Relaxed structures from a DFT study of vanadium (V, which isn't a vacancy) on Y's site in Y2O3 (Ia-3)

They can include metastable forms and reference structures, such as a clean host or a free molecule. Learned potentials proposed many of the starting structures, and made any amorphous part.

A periodic cell (O96VY63, net moment 2 μB), relaxed in HSE06:
160
Lattice="0 -10.6089 -10.6089 -10.6089 10.6089 0 10.6089 0 -10.6089" pbc="T T T"
O 6.811 -6.699 -20.176
O 9.701 -9.229 -19.91
O 1.332 -0.934 -19.815
Y 7.611 -5.308 -18.571
Y -2.245 -0.02 -18.618
Y 5.294 -2.649 -18.223
Y 0.02 2.63 -18.241
O 9.236 -6.36 -17.417
O 3.923 -4.258 -17.403
O 1.386 1.045 -17.389
O 6.353 -6.795 -17.296
O 1.045 -3.8 -17.308
O -1.037 -1.491 -17.329
O 6.79 -3.924 -16.963
O 3.803 -1.375 -16.967
O -1.487 1.377 -17.003
Y 7.961 -7.616 -15.927
Y 5.305 -5.306 -15.914
Y 2.649 -3 -15.916
Y -2.652 -2.299 -15.929
Y 0.001 0.001 -15.919
Y 2.656 2.305 -15.91
O 3.816 -6.687 -14.866
O -1.493 -3.926 -14.872
O 9.118 -3.92 -14.865
O 1.484 -1.381 -14.871
O -3.811 1.377 -14.872
O 4.255 -3.821 -14.531
O -4.262 -1.493 -14.537
O 6.35 -1.493 -14.53
O 1.041 1.486 -14.532
O -1.044 3.81 -14.538
O 3.909 -9.567 -14.405
O 6.687 -6.355 -14.429
O 1.377 -4.262 -14.42
O -1.383 -1.043 -14.438
O 3.927 1.044 -14.42
Y 5.302 -7.961 -13.608
Y -0.004 -2.654 -13.614
Y -2.301 -5.316 -13.261
Y 2.994 -5.318 -13.257
Y -3.004 -0.004 -13.264
Y 2.301 -0.001 -13.262
Y -2.304 5.299 -13.265
Y 7.629 -0.016 -13.241
Y -0.023 -8.005 -12.857
Y -5.321 -2.651 -12.908
Y 5.3 -2.657 -12.914
Y 0.001 2.651 -12.911
O 1.377 -6.388 -12.095
O -3.929 -4.26 -12.103
O 6.69 -4.258 -12.1
O -6.722 -1.036 -12.097
O 3.922 -1.042 -12.096
O -1.381 1.04 -12.1
O 1.38 4.26 -12.093
O 4.25 -6.808 -11.982
O -1.045 -3.825 -11.993
O 1.041 -1.491 -11.991
O -4.26 1.484 -11.99
O 6.382 1.488 -11.986
O 4.261 3.813 -11.986
O -1.043 6.779 -11.994
O 3.811 -3.929 -11.653
O -3.828 -1.383 -11.654
O 6.781 -1.386 -11.652
O 1.492 1.381 -11.65
O -1.487 3.921 -11.651
O -1.492 -6.713 -11.644
O 1.377 -9.293 -11.519
Y 2.629 -7.63 -10.589
Y 0.001 -5.306 -10.61
Y 5.304 -5.304 -10.609
Y -2.656 -3.004 -10.613
Y 2.652 -2.301 -10.609
Y -8.006 -2.247 -10.621
Y -5.308 0.001 -10.607
Y 0 0 -10.609
Y 5.308 -0.001 -10.611
Y 8.006 2.247 -10.597
Y -2.652 2.301 -10.609
Y 2.656 3.004 -10.605
Y -0.001 5.306 -10.608
Y -2.629 7.63 -10.629
O -1.377 9.293 -9.699
O 1.487 -3.921 -9.567
O -1.492 -1.381 -9.568
O -6.781 1.386 -9.566
O 3.828 1.383 -9.564
O -3.811 3.929 -9.565
O 1.492 6.713 -9.574
O 1.043 -6.779 -9.223
O -4.261 -3.813 -9.232
O -6.382 -1.488 -9.232
O 4.26 -1.484 -9.228
O -1.041 1.491 -9.227
O 1.045 3.825 -9.225
O -4.25 6.808 -9.236
O -1.38 -4.26 -9.125
O 1.381 -1.04 -9.118
O -3.922 1.042 -9.122
O 6.722 1.036 -9.121
O -6.69 4.258 -9.118
O 3.929 4.26 -9.115
O -1.377 6.388 -9.123
Y 0.023 8.005 -8.361
Y -0.001 -2.651 -8.307
Y -5.3 2.657 -8.304
Y 5.321 2.651 -8.31
Y 2.304 -5.299 -7.953
Y -7.629 0.016 -7.977
Y -2.301 0.001 -7.956
Y 3.004 0.004 -7.954
Y -2.994 5.318 -7.961
Y 2.301 5.316 -7.957
Y 0.004 2.654 -7.604
Y -5.302 7.961 -7.61
O -3.927 -1.044 -6.798
O 1.383 1.043 -6.78
O -1.377 4.262 -6.797
O -6.687 6.355 -6.789
O -3.909 9.567 -6.813
O 1.044 -3.81 -6.68
O -1.041 -1.486 -6.686
O -6.35 1.493 -6.688
O 4.262 1.493 -6.681
O -4.255 3.821 -6.687
O -9.118 3.92 -6.352
O -3.816 6.687 -6.352
O 3.811 -1.377 -6.346
O -1.484 1.381 -6.347
O 1.493 3.927 -6.346
Y 0 -5.304 -5.305
Y -2.656 -2.305 -5.308
Y -5.304 0 -5.304
Y -0.001 -0.001 -5.299
Y 5.304 0 -5.304
Y 2.652 2.299 -5.289
Y -2.649 3 -5.302
Y -5.305 5.306 -5.304
Y 0 5.305 -5.305
Y -7.961 7.616 -5.291
O -3.803 1.375 -4.251
O -6.79 3.924 -4.255
O 1.487 -1.377 -4.215
O 1.037 1.491 -3.889
O -1.045 3.8 -3.91
O -6.353 6.795 -3.922
O -1.386 -1.045 -3.829
O -3.923 4.258 -3.815
O -9.236 6.36 -3.801
Y -0.02 -2.63 -2.977
Y -5.294 2.649 -2.995
Y 2.245 0.02 -2.6
Y -7.611 5.308 -2.647
O -1.332 0.933 -1.403
O -9.701 9.23 -1.308
O -6.811 6.699 -1.042
V 0 0 0
Y -5.304 5.304 0

A periodic cell (O96VY63, charge +3, net moment 1 μB), relaxed in HSE06:
160
Lattice="0 -10.6089 -10.6089 -10.6089 10.6089 0 10.6089 0 -10.6089" pbc="T T T"
Y 5.307 -5.31 -21.211
O 6.795 -6.689 -20.171
O 9.606 -9.145 -19.848
O 1.365 -1.049 -19.718
Y 7.611 -5.303 -18.563
Y -2.295 0.009 -18.558
Y 5.305 -2.651 -18.232
Y 0.002 2.653 -18.205
O 9.228 -6.336 -17.384
O 3.93 -4.264 -17.403
O 1.373 1.047 -17.396
O 6.351 -6.793 -17.285
O 1.047 -3.827 -17.287
O -1.064 -1.495 -17.296
O 6.793 -3.921 -16.955
O 3.815 -1.386 -16.977
O -1.511 1.382 -16.949
Y 7.951 -7.607 -15.911
Y 0.009 -5.3 -15.92
Y 5.313 -5.294 -15.92
Y 2.656 -3 -15.912
Y -2.642 -2.325 -15.913
Y -0.002 -0.002 -15.902
Y 2.648 2.307 -15.907
O 3.832 -6.746 -14.858
O -1.488 -3.947 -14.876
O 1.483 -1.388 -14.871
O -3.935 1.377 -14.856
O 9.131 -3.902 -14.844
O 4.255 -3.836 -14.53
O -4.278 -1.497 -14.543
O 6.373 -1.488 -14.532
O 1.04 1.487 -14.533
O -1.047 3.833 -14.534
O 6.68 -6.355 -14.394
O 1.378 -4.282 -14.414
O -1.403 -1.054 -14.419
O 3.928 1.047 -14.429
O 3.589 -9.703 -14.21
Y 5.327 -7.9 -13.573
Y 0.002 -2.651 -13.606
Y -2.311 -5.294 -13.261
Y 2.997 -5.301 -13.262
Y -3.024 -0.001 -13.263
Y 2.306 0.001 -13.264
Y 7.619 0.003 -13.263
Y -2.299 5.315 -13.259
Y -0.069 -7.903 -12.871
Y -5.272 -2.713 -12.947
Y 5.305 -2.647 -12.919
Y -0.001 2.654 -12.921
O -6.87 -0.929 -12.306
O 1.734 -9.497 -12.219
O 1.39 -6.434 -12.069
O -3.922 -4.258 -12.124
O 6.689 -4.251 -12.093
O 3.929 -1.044 -12.097
O -1.404 1.05 -12.11
O 1.378 4.28 -12.115
O 4.277 -6.768 -11.976
O -1.05 -3.821 -11.988
O 1.04 -1.488 -11.992
O -4.284 1.494 -11.986
O 6.374 1.488 -11.99
O 4.258 3.836 -11.994
O -1.038 6.817 -11.982
O -1.498 -6.68 -11.653
O 3.806 -3.927 -11.66
O -3.909 -1.379 -11.667
O 6.807 -1.375 -11.656
O 1.483 1.386 -11.655
O -1.492 3.935 -11.651
Y 2.724 -7.553 -10.582
Y -0.004 -5.294 -10.594
Y 5.322 -5.276 -10.609
Y -2.659 -2.996 -10.608
Y -8.002 -2.346 -10.572
Y 2.651 -2.302 -10.62
Y -5.286 0.045 -10.568
Y -0.005 0.005 -10.627
Y 5.309 -0.002 -10.613
Y -2.649 2.323 -10.619
Y 7.955 2.294 -10.589
Y 2.656 2.998 -10.618
Y -0.004 5.294 -10.606
Y -2.663 7.606 -10.607
Y -0.039 10.507 -10.604
O 1.484 -3.93 -9.562
O -1.508 -1.379 -9.575
O -6.849 1.377 -9.604
O -3.824 3.925 -9.558
O 1.491 6.683 -9.556
O -1.477 9.228 -9.582
O 3.822 1.385 -9.55
O -6.356 -1.479 -9.289
O 1.06 -6.817 -9.238
O -4.256 -3.815 -9.237
O 4.259 -1.491 -9.223
O -1.07 1.493 -9.232
O 1.048 3.815 -9.238
O -4.257 6.797 -9.222
O -1.381 -4.258 -9.126
O 1.374 -1.038 -9.127
O -3.957 1.039 -9.13
O 6.698 1.045 -9.111
O -6.699 4.26 -9.133
O 3.932 4.261 -9.123
O -1.379 6.35 -9.115
Y 0.006 -2.65 -8.322
Y -5.307 2.664 -8.291
Y 5.318 2.655 -8.305
Y -0.01 7.939 -8.277
Y -2.323 -0.013 -7.983
Y 2.994 -0.008 -7.984
Y -2.988 5.298 -7.956
Y 2.32 5.31 -7.969
Y 2.287 -5.302 -7.948
Y -7.627 -0.001 -7.944
Y -0.007 2.657 -7.642
Y -5.3 7.94 -7.626
O -3.919 -1.051 -6.804
O 1.381 1.037 -6.793
O -1.371 4.24 -6.79
O -6.695 6.352 -6.777
O -3.946 9.569 -6.787
O 1.065 -3.772 -6.669
O -1.026 -1.48 -6.687
O -6.355 1.487 -6.699
O -4.254 3.798 -6.689
O 4.269 1.483 -6.636
O -1.481 1.357 -6.351
O 1.51 3.918 -6.374
O -3.818 6.678 -6.358
O 3.78 -1.379 -6.332
O -9.127 3.945 -6.34
Y -0.069 0.009 -5.382
Y 2.67 2.367 -5.405
Y -5.28 10.546 -5.351
Y -0.008 -5.278 -5.294
Y -2.656 -2.314 -5.301
Y -5.305 -0.001 -5.309
Y -2.66 2.986 -5.309
Y -5.286 5.276 -5.306
Y -7.883 7.574 -5.328
O -3.805 1.373 -4.262
O -6.797 3.931 -4.255
O 0.801 1.818 -4.137
O 1.714 -0.965 -3.878
O -1.017 3.773 -3.917
O -6.322 6.776 -3.943
O -1.318 -1.03 -3.828
O -3.905 4.249 -3.825
O -9.207 6.494 -3.811
Y -5.304 2.648 -2.996
Y -0.006 -2.629 -2.915
Y -7.611 5.311 -2.652
V -8.077 10.535 -2.603
O -1.329 1.042 -1.469
O -9.531 9.085 -1.322
O -6.775 6.739 -1.067

A periodic cell (O96VY63, charge +2), relaxed in HSE06:
160
Lattice="0 -10.6089 -10.6089 -10.6089 10.6089 0 10.6089 0 -10.6089" pbc="T T T"
Y 5.307 -5.306 -21.212
O 6.797 -6.687 -20.179
O 9.597 -9.137 -19.849
O 1.368 -1.039 -19.7
Y 7.614 -5.303 -18.569
Y -2.3 0.015 -18.569
Y 5.311 -2.648 -18.23
Y 0.004 2.652 -18.214
O 9.232 -6.338 -17.392
O 3.93 -4.259 -17.407
O 1.376 1.049 -17.396
O 6.355 -6.792 -17.292
O 1.044 -3.813 -17.288
O -1.067 -1.489 -17.296
O 6.797 -3.918 -16.96
O 3.821 -1.384 -16.973
O -1.506 1.385 -16.954
Y 7.954 -7.605 -15.917
Y 5.307 -5.299 -15.927
Y 2.653 -2.998 -15.915
Y -2.65 -2.313 -15.915
Y -0.004 0.001 -15.907
Y 2.649 2.306 -15.91
O 3.826 -6.739 -14.854
O -1.493 -3.921 -14.878
O 9.127 -3.914 -14.853
O 1.483 -1.383 -14.874
O -3.914 1.381 -14.862
O 4.256 -3.832 -14.536
O -4.283 -1.491 -14.542
O 6.38 -1.486 -14.535
O 1.04 1.489 -14.534
O -1.046 3.826 -14.536
O 6.678 -6.354 -14.408
O 1.375 -4.275 -14.415
O -1.404 -1.041 -14.422
O 3.929 1.046 -14.429
O 3.707 -9.692 -14.211
Y 5.326 -7.9 -13.583
Y -0.003 -2.648 -13.611
Y -2.304 -5.306 -13.267
Y 2.995 -5.307 -13.269
Y -3.028 0.002 -13.265
Y 2.304 0.002 -13.265
Y 7.627 0.002 -13.265
Y -2.304 5.31 -13.263
Y -0.007 -7.964 -13.013
Y -5.283 -2.705 -12.947
Y 5.305 -2.646 -12.924
Y -0.003 2.652 -12.919
O -6.903 -0.913 -12.32
O 1.802 -9.542 -12.104
O 1.398 -6.463 -12.106
O -3.931 -4.251 -12.122
O 6.679 -4.254 -12.098
O 3.929 -1.042 -12.101
O -1.404 1.045 -12.108
O 1.375 4.279 -12.114
O 4.28 -6.773 -11.979
O -1.046 -3.822 -11.994
O 1.04 -1.485 -11.996
O -4.283 1.495 -11.988
O 6.38 1.49 -11.995
O 4.256 3.836 -11.994
O -1.067 6.782 -11.994
O -1.482 -6.692 -11.677
O 3.803 -3.927 -11.665
O -3.914 -1.377 -11.668
O 6.806 -1.374 -11.66
O 1.483 1.387 -11.656
O -1.493 3.924 -11.652
Y 2.715 -7.581 -10.605
Y -0.005 -5.324 -10.623
Y 5.312 -5.278 -10.612
Y -2.655 -3 -10.613
Y -8.024 -2.344 -10.575
Y 2.649 -2.303 -10.62
Y -5.289 0.046 -10.566
Y -0.004 0.003 -10.623
Y 5.313 0.003 -10.614
Y -2.65 2.317 -10.615
Y 7.981 2.307 -10.614
Y 2.653 3.002 -10.615
Y -0.009 5.298 -10.608
Y -2.662 7.607 -10.613
Y -0.029 10.512 -10.618
O 1.485 -3.937 -9.572
O -1.506 -1.381 -9.576
O -6.833 1.38 -9.587
O 3.821 1.388 -9.557
O -3.825 3.926 -9.562
O -1.489 9.234 -9.576
O 1.488 6.678 -9.547
O 1.064 -6.826 -9.251
O -6.356 -1.478 -9.289
O -4.254 -3.813 -9.238
O 4.259 -1.487 -9.227
O -1.067 1.493 -9.233
O 1.044 3.817 -9.241
O -4.265 6.802 -9.227
O -1.377 -4.267 -9.138
O 1.376 -1.045 -9.134
O -3.952 1.036 -9.129
O 6.694 1.05 -9.117
O -6.702 4.254 -9.14
O 3.93 4.263 -9.123
O -1.385 6.355 -9.12
Y 0.004 -2.648 -8.316
Y -5.308 2.664 -8.295
Y 5.311 2.652 -8.3
Y -0.014 7.948 -8.283
Y 2.287 -5.302 -7.96
Y -2.3 -0.011 -7.96
Y 2.989 0.006 -7.978
Y -2.998 5.306 -7.96
Y 2.314 5.306 -7.96
Y -7.62 -0.002 -7.943
Y -0.013 2.665 -7.638
Y -5.308 7.949 -7.626
O -3.915 -1.046 -6.804
O 1.368 1.043 -6.83
O -1.385 4.258 -6.801
O -6.702 6.359 -6.78
O -3.952 9.577 -6.792
O 1.064 -3.779 -6.67
O -1.012 -1.468 -6.681
O -6.35 1.49 -6.693
O -4.265 3.811 -6.694
O 4.253 1.482 -6.632
O 1.488 3.935 -6.373
O -3.825 6.687 -6.359
O 3.776 -1.376 -6.333
O -1.489 1.379 -6.344
O -9.124 3.94 -6.349
Y -5.289 10.567 -5.355
Y -0.005 -5.281 -5.298
Y -2.628 -2.303 -5.307
Y -5.296 0.001 -5.307
Y -0.029 0.101 -5.303
Y 2.585 2.348 -5.346
Y -2.662 3.005 -5.308
Y -5.297 5.282 -5.309
Y -0.009 5.315 -5.313
Y -7.894 7.585 -5.316
O -3.803 1.378 -4.261
O -6.806 3.931 -4.256
O 0.953 1.643 -4.085
O -1.067 3.83 -3.927
O -6.329 6.777 -3.942
O 1.802 -1.064 -3.816
O -1.31 -1.038 -3.815
O -3.93 4.258 -3.823
O -9.211 6.467 -3.815
Y -5.304 2.65 -2.996
Y -0.007 -2.642 -2.908
V 2.571 0.003 -2.656
Y -7.614 5.311 -2.652
O -1.31 1.042 -1.497
O -9.658 8.968 -1.225
O -6.783 6.743 -1.067

A periodic cell (O96VY63, charge +1, net moment 1 μB), relaxed in HSE06:
160
Lattice="0 -10.6089 -10.6089 -10.6089 10.6089 0 10.6089 0 -10.6089" pbc="T T T"
O 6.795 -6.686 -20.176
O 9.591 -9.124 -19.848
O 1.379 -1.032 -19.73
Y 7.614 -5.305 -18.567
Y -2.302 0.007 -18.566
Y 5.309 -2.651 -18.23
Y 0.005 2.654 -18.213
O 9.232 -6.342 -17.392
O 3.93 -4.262 -17.404
O 1.381 1.044 -17.398
O 6.355 -6.795 -17.29
O 1.049 -3.816 -17.294
O -1.056 -1.49 -17.3
O 6.795 -3.923 -16.957
O 3.822 -1.387 -16.97
O -1.498 1.382 -16.955
Y 7.947 -7.613 -15.907
Y 5.306 -5.311 -15.915
Y 2.657 -3.003 -15.914
Y -2.654 -2.307 -15.914
Y -0.002 -0.001 -15.91
Y 2.654 2.303 -15.911
O 3.814 -6.722 -14.857
O -1.489 -3.928 -14.874
O 9.13 -3.918 -14.856
O 1.488 -1.384 -14.873
O -3.89 1.372 -14.864
O 4.262 -3.827 -14.532
O -4.27 -1.499 -14.532
O 6.375 -1.489 -14.53
O 1.044 1.488 -14.532
O -1.045 3.819 -14.533
O 6.673 -6.367 -14.405
O 1.382 -4.269 -14.417
O -1.393 -1.043 -14.422
O 3.929 1.043 -14.425
O 3.739 -9.681 -14.273
Y 5.277 -7.963 -13.594
Y -0.001 -2.652 -13.611
Y -2.303 -5.306 -13.261
Y 3.002 -5.307 -13.264
Y -3.019 0 -13.262
Y 2.305 0 -13.262
Y 7.627 0 -13.262
Y -2.303 5.305 -13.263
Y 0.02 -7.98 -12.975
Y -5.332 -2.646 -12.93
Y 5.31 -2.649 -12.916
Y -0.001 2.652 -12.913
O -6.871 -0.928 -12.252
O 1.394 -6.424 -12.105
O 6.692 -4.251 -12.096
O -3.936 -4.243 -12.12
O 3.929 -1.043 -12.1
O -1.393 1.042 -12.102
O 1.382 4.269 -12.107
O 1.77 -9.435 -11.961
O 4.276 -6.783 -11.982
O -1.045 -3.819 -11.992
O 1.044 -1.489 -11.992
O -4.27 1.499 -11.992
O 6.375 1.488 -11.995
O 4.262 3.827 -11.992
O -1.033 6.805 -11.99
O -1.479 -6.691 -11.668
O 3.814 -3.926 -11.658
O -3.89 -1.372 -11.66
O 6.805 -1.374 -11.655
O 1.488 1.383 -11.651
O -1.489 3.928 -11.65
Y 2.697 -7.614 -10.627
Y -5.303 -5.298 -10.61
Y 0.001 -5.322 -10.618
Y 5.314 -5.293 -10.61
Y -2.662 -2.996 -10.617
Y -7.994 -2.288 -10.628
Y 2.654 -2.304 -10.614
Y -5.338 0.039 -10.625
Y -0.002 0 -10.614
Y 5.313 0.003 -10.611
Y -2.654 2.306 -10.611
Y 7.975 2.309 -10.611
Y 2.657 3.003 -10.61
Y 0.002 5.303 -10.606
Y -2.65 7.612 -10.611
Y 0.005 10.569 -10.629
O 1.491 -3.934 -9.566
O -1.498 -1.382 -9.569
O -6.82 1.384 -9.561
O 3.822 1.386 -9.555
O -3.817 3.924 -9.561
O 1.492 6.694 -9.569
O -1.469 9.241 -9.588
O 1.063 -6.826 -9.25
O -6.353 -1.482 -9.279
O -4.254 -3.814 -9.235
O 4.264 -1.487 -9.23
O -1.056 1.489 -9.224
O 1.049 3.816 -9.23
O -4.256 6.8 -9.227
O -1.377 -4.267 -9.132
O 1.381 -1.044 -9.126
O -3.947 1.032 -9.137
O 6.694 1.048 -9.118
O -6.692 4.253 -9.138
O 3.93 4.262 -9.121
O -1.378 6.357 -9.118
Y 0.005 -2.654 -8.311
Y -5.303 2.653 -8.3
Y 5.309 2.651 -8.294
Y 0.003 7.957 -8.301
Y 2.304 -5.305 -7.958
Y -2.302 -0.008 -7.958
Y 2.998 0.002 -7.967
Y -2.995 5.304 -7.958
Y 2.31 5.304 -7.958
Y -7.611 -0.003 -7.949
Y 0.003 2.652 -7.614
Y -5.303 7.956 -7.615
O -3.915 -1.049 -6.797
O 1.379 1.031 -6.794
O -1.378 4.252 -6.797
O -6.692 6.356 -6.778
O -3.947 9.577 -6.779
O 1.063 -3.783 -6.665
O -1.018 -1.485 -6.676
O -6.345 1.486 -6.685
O -4.256 3.808 -6.688
O 4.256 1.481 -6.636
O 3.789 -1.385 -6.354
O -3.817 6.685 -6.355
O -1.469 1.367 -6.327
O -9.118 3.934 -6.35
O 1.492 3.915 -6.346
Y 0.001 -5.288 -5.298
Y -2.634 -2.31 -5.304
Y -5.296 -0.004 -5.304
Y 0.005 0.039 -5.286
Y 2.615 2.288 -5.287
Y -2.65 2.997 -5.304
Y -5.294 5.292 -5.306
Y 0.002 5.306 -5.31
Y -7.911 7.614 -5.288
Y -5.338 10.57 -5.29
O -3.804 1.374 -4.26
O -6.795 3.926 -4.257
O 1.77 -1.174 -3.954
O 1.022 1.483 -3.952
O -1.033 3.804 -3.926
O -6.333 6.783 -3.933
O -1.329 -1.049 -3.813
O -3.917 4.251 -3.819
O -9.214 6.423 -3.81
Y -5.299 2.649 -2.999
Y 0.02 -2.629 -2.94
V 2.394 0 -2.654
Y -7.607 5.307 -2.651
O -1.329 1.049 -1.493
O -9.588 9.124 -1.353
O -6.795 6.722 -1.059

A periodic cell (O96VY63, net moment 2 μB), relaxed in HSE06:
160
Lattice="0 -10.6089 -10.6089 -10.6089 10.6089 0 10.6089 0 -10.6089" pbc="T T T"
O 6.789 -6.685 -20.174
O 9.578 -9.115 -19.847
O 1.384 -1.032 -19.745
Y 7.608 -5.305 -18.566
Y -2.3 0.001 -18.573
Y 5.303 -2.651 -18.229
Y -0.001 2.654 -18.217
O 9.226 -6.347 -17.398
O 3.925 -4.262 -17.404
O 1.38 1.042 -17.403
O 6.35 -6.796 -17.291
O 1.047 -3.816 -17.299
O -1.046 -1.489 -17.301
O 6.789 -3.925 -16.959
O 3.816 -1.385 -16.968
O -1.495 1.38 -16.957
Y 7.945 -7.614 -15.906
Y 5.302 -5.313 -15.911
Y 2.654 -3.004 -15.916
Y -2.655 -2.302 -15.916
Y -0.002 0 -15.915
Y 2.652 2.303 -15.914
O 3.808 -6.709 -14.859
O -1.488 -3.928 -14.872
O 9.126 -3.921 -14.866
O 1.489 -1.382 -14.872
O -3.863 1.372 -14.866
O 4.261 -3.822 -14.532
O -4.263 -1.498 -14.531
O 6.356 -1.49 -14.531
O 1.042 1.49 -14.533
O -1.047 3.814 -14.532
O 6.676 -6.361 -14.412
O 1.383 -4.261 -14.422
O -1.387 -1.042 -14.424
O 3.924 1.042 -14.424
O 3.808 -9.646 -14.328
Y 5.266 -7.981 -13.6
Y -0.002 -2.654 -13.613
Y -2.301 -5.309 -13.26
Y 3.002 -5.306 -13.26
Y -3.013 0 -13.262
Y 2.302 0 -13.262
Y 7.615 0 -13.262
Y -2.301 5.309 -13.264
Y 0.034 -7.992 -12.936
Y 5.307 -2.651 -12.912
Y -5.343 -2.629 -12.924
Y -0.002 2.653 -12.911
O -6.802 -0.964 -12.196
O 1.386 -6.373 -12.103
O 6.692 -4.254 -12.099
O -3.933 -4.248 -12.111
O 3.924 -1.043 -12.099
O -1.387 1.042 -12.1
O 1.383 4.261 -12.101
O 4.265 -6.79 -11.985
O -1.047 -3.815 -11.991
O 1.042 -1.49 -11.991
O -4.263 1.497 -11.992
O 6.356 1.489 -11.993
O 4.261 3.821 -11.991
O -1.025 6.81 -11.988
O 1.615 -9.316 -11.791
O -1.483 -6.689 -11.658
O 3.816 -3.923 -11.654
O -3.863 -1.373 -11.658
O 6.796 -1.376 -11.653
O 1.489 1.381 -11.651
O -1.488 3.928 -11.652
Y -7.977 -2.264 -10.653
Y 2.663 -7.631 -10.635
Y -5.307 -5.296 -10.613
Y 0 -5.315 -10.614
Y -2.664 -2.996 -10.617
Y 2.652 -2.303 -10.609
Y -5.348 0.027 -10.641
Y -0.002 -0.001 -10.609
Y 5.307 0.003 -10.609
Y -2.655 2.302 -10.607
Y 7.966 2.308 -10.612
Y 2.654 3.003 -10.608
Y -5.301 5.307 -10.608
Y 0.004 5.308 -10.608
Y -2.644 7.614 -10.611
O 1.49 -3.928 -9.564
O -1.495 -1.381 -9.567
O -6.804 1.386 -9.554
O 3.816 1.384 -9.555
O -3.814 3.924 -9.563
O 1.493 6.698 -9.578
O -1.471 9.238 -9.585
O -6.352 -1.483 -9.264
O 1.052 -6.813 -9.242
O -4.259 -3.814 -9.233
O 4.261 -1.488 -9.231
O -1.046 1.488 -9.223
O 1.047 3.815 -9.225
O -4.255 6.798 -9.229
O -1.383 -4.263 -9.126
O 1.38 -1.043 -9.121
O -3.935 1.037 -9.131
O 6.687 1.047 -9.119
O -6.686 4.257 -9.128
O 3.925 4.262 -9.12
O -1.377 6.354 -9.119
Y 0 -2.654 -8.306
Y -5.304 2.651 -8.305
Y 5.303 2.65 -8.295
Y 0.007 7.965 -8.316
Y 2.309 -5.305 -7.957
Y -7.609 -0.001 -7.959
Y -2.3 -0.002 -7.95
Y 3 0.001 -7.956
Y -2.996 5.304 -7.957
Y 2.303 5.304 -7.957
Y 0.007 2.644 -7.598
Y -5.304 7.957 -7.61
O -3.922 -1.047 -6.795
O 1.384 1.031 -6.779
O -1.377 4.254 -6.796
O -6.686 6.351 -6.787
O -3.935 9.571 -6.783
O 1.052 -3.796 -6.672
O -1.031 -1.494 -6.677
O -6.348 1.487 -6.683
O 4.257 1.483 -6.65
O -4.255 3.811 -6.686
O 3.804 -1.387 -6.361
O -9.119 3.928 -6.351
O -3.814 6.685 -6.352
O -1.471 1.37 -6.33
O 1.493 3.911 -6.337
Y 0 -5.294 -5.3
Y -2.643 -2.308 -5.303
Y -5.302 -0.003 -5.305
Y 0.033 -0.007 -5.265
Y 2.632 2.264 -5.261
Y -2.644 2.994 -5.304
Y -5.301 5.302 -5.307
Y 0.004 5.301 -5.307
Y -7.946 7.63 -5.28
Y -5.348 10.582 -5.273
O -3.813 1.376 -4.262
O -6.793 3.923 -4.26
O 1.615 -1.294 -4.124
O 1.061 1.423 -3.886
O -1.025 3.799 -3.927
O -6.344 6.79 -3.93
O -1.366 -1.051 -3.812
O -3.917 4.253 -3.816
O -9.223 6.372 -3.811
Y 0.034 -2.618 -2.978
Y -5.302 2.651 -3.002
V 2.313 0 -2.653
Y -7.607 5.306 -2.655
O -1.366 1.051 -1.494
O -9.548 9.185 -1.419
O -6.801 6.708 -1.055
Y 0.033 0.006 -0.041
